DFT results

Formula; Space group; Theory; Result
Mg6GeN2Se; P4/mmm; a calculation of effective masses (r²SCAN on HSE06's structure, without spin-orbit coupling); "⟨mh*⟩ 0.20 m_e; electron density-of-states effective mass 0.16 m_e; lightest principal electron mass 0.15 m_e; maximum directional electron effective mass 0.21 m_e; energy separation to the next conduction band at the CBM 0.54 eV; density of states effective mass of holes mdh 0.38 m_e"
CuMg4AsS3; P3m1; a calculation of effective masses (r²SCAN on HSE06's structure, without spin-orbit coupling); "⟨mh*⟩ 0.33 m_e; electron density-of-states effective mass 0.19 m_e; lightest principal electron mass 0.16 m_e; maximum directional electron effective mass 0.33 m_e; energy separation to the next conduction band at the CBM 0.82 eV; density of states effective mass of holes mdh 1.24 m_e"
MnVTe2; R-3m, no. 166; r²SCAN+rVV10, averaged at 300 K; ⟨mh*⟩ 1.07 m_e
CaLu2Po4; Imma, no. 74; r²SCAN+rVV10, averaged at 300 K; ⟨mh*⟩ 0.43 m_e
MgIn2GeO6; R3; r²SCAN, averaged at 300 K; ⟨mh*⟩ 3.98 m_e
Li9NS3; Pm-3m; r²SCAN, averaged at 300 K; ⟨mh*⟩ 2.17 m_e
BaMgTe2; R-3m; r²SCAN+rVV10, averaged at 300 K; ⟨mh*⟩ 0.41 m_e
Si3P2; P3m1, no. 156; r²SCAN, averaged at 300 K; ⟨mh*⟩ 0.47 m_e
InSn2Br4Cl; I4/mcm; r²SCAN, averaged at 300 K; ⟨mh*⟩ 1.09 m_e
Cd3SiO5; P-43m; a calculation of effective masses (r²SCAN on HSE06's structure, without spin-orbit coupling); "⟨mh*⟩ 1.53 m_e; electron density-of-states effective mass 0.24 m_e; lightest principal electron mass 0.24 m_e; maximum directional electron effective mass 0.24 m_e; density of states effective mass of holes mdh 5.02 m_e; minimum eigenvalue of the hole effective-mass tensor 1.53 m_e"
RbAg3TeSe; C2/m, no. 12; r²SCAN+rVV10, averaged at 300 K; ⟨mh*⟩ 0.66 m_e
Rb2HfI6; P21/c, no. 14; r²SCAN+rVV10, averaged at 300 K; ⟨mh*⟩ 1.80 m_e
LuCuSe2; P3m1, no. 156; r²SCAN, averaged at 300 K; ⟨mh*⟩ 0.737 m_e
RbScF4; P4/mmm; r²SCAN+rVV10, averaged at 300 K; ⟨mh*⟩ 1.82 m_e
CaSnO3; R3c; r²SCAN, averaged at 300 K; ⟨mh*⟩ 2.49 m_e
Cu3GaTe2I2; P-4m2; r²SCAN+rVV10, averaged at 300 K; ⟨mh*⟩ 0.62 m_e